Computed values

CaZn15Si8O40 (space group P1) | r2SCAN | bulk elastic modulus 94 GPa
AgAu5 (space group C2/m) | r2SCAN | bulk elastic modulus 145 GPa
Ba4BiAu7F32 (space group P1) | r2SCAN | bulk elastic modulus 23 GPa
Cu24PtTi3Mo4Se32 (space group Cm) | r2SCAN | bulk elastic modulus 34 GPa